{"compound": "ClF3Sn2", "space_group": "P213", "method": "r2SCAN with independent particles and HSE06's gap", "ion-clamped dielectric constant within the independent-particle approximation (IPA)": 3.77, "Abbe number": 19.0, "spread of the absorption onset energy E_onset between polarisations [eV]": 0.00, "theoretical maximum solar cell efficiency for a film 500 nm thick [%]": 0.0, "α at λ = 589 nm [per μm]": 0.00}
{"compound": "BiScKr2F6", "space_group": "Fm-3m", "system": "gap: HSE06, wavelength: 193, thickness: 500", "method": "r2SCAN with independent particles and HSE06's gap", "ion-clamped dielectric constant within the independent-particle approximation (IPA)": 2.78}
{"compound": "Cd3O4Sr", "space_group": "Cmmm", "method": "r2SCAN with independent particles and r2SCAN's gap", "ion-clamped dielectric constant within the independent-particle approximation (IPA)": 5.22, "spread of the absorption onset energy E_onset between polarisations [eV]": 0.15}
{"compound": "GeO4W", "space_group": "Cc", "method": "r2SCAN+D4 with independent particles and r2SCAN+D4's gap", "ion-clamped dielectric constant within the independent-particle approximation (IPA)": 6.54, "spread of the absorption onset energy E_onset between polarisations [eV]": 0.29}
{"compound": "Ge2Hg2O5", "space_group": "C2", "method": "r2SCAN with independent particles and HSE06's gap", "ion-clamped dielectric constant within the independent-particle approximation (IPA)": 3.83, "Abbe number": 17.8, "spread of the absorption onset energy E_onset between polarisations [eV]": 0.28, "α at λ = 589 nm [per μm]": 0.00}
{"compound": "AuI3K", "space_group": "C2/m", "method": "r2SCAN+rVV10 with independent particles and HSE06's gap", "ion-clamped dielectric constant within the independent-particle approximation (IPA)": 8.13, "spread of the absorption onset energy E_onset between polarisations [eV]": 0.42}
{"compound": "CsHgSbSe3", "space_group": "Cmcm", "system": "gap: own, wavelength: 2000, thickness: 500", "method": "r2SCAN+rVV10 with independent particles and r2SCAN+rVV10's gap", "ion-clamped dielectric constant within the independent-particle approximation (IPA)": 12.29}
{"compound": "Cl2IK", "space_group": "R-3m", "system": "gap: HSE06, wavelength: 589, thickness: 500", "method": "PBE with independent particles and HSE06's gap", "ion-clamped dielectric constant within the independent-particle approximation (IPA)": 3.04}
{"compound": "defect chalcopyrite ZnGa2Se4", "space_group": "I-4", "system": "gap: HSE06, wavelength: 2000, thickness: 500", "method": "r2SCAN+rVV10 with independent particles and HSE06's gap", "ion-clamped dielectric constant within the independent-particle approximation (IPA)": 6.73}
{"compound": "In2Se6Zn3", "space_group": "R3", "method": "r2SCAN+rVV10 with independent particles and HSE06's gap", "ion-clamped dielectric constant within the independent-particle approximation (IPA)": 6.57, "spread of the absorption onset energy E_onset between polarisations [eV]": 0.07, "theoretical maximum solar cell efficiency for a film 100 nm thick [%]": 12.8, "α at λ = 589 nm [per μm]": 2.71}
{"compound": "Ca2LiNTe", "space_group": "P4/mmm", "method": "an independent-particle absorption spectrum (r2SCAN, shifted to HSE06's gap)", "ion-clamped dielectric constant within the independent-particle approximation (IPA)": 6.08, "spread of the absorption onset energy E_onset between polarisations [eV]": 1.28, "theoretical absorption onset relative to the band gap [eV]": 0.32}
{"compound": "Na4S4Ti", "space_group": "Pnma", "method": "r2SCAN+rVV10 with independent particles and HSE06's gap", "ion-clamped dielectric constant within the independent-particle approximation (IPA)": 4.24, "Abbe number": 12.4, "spread of the absorption onset energy E_onset between polarisations [eV]": 0.10, "α at λ = 589 nm [per μm]": 0.00}